formula, space group, case, method, calculated E_g^dir [eV]
ordered In0.25Al0.75N, No. 6, +2% isotropic strain within the (001) plane, HSE06@PBE, 3.222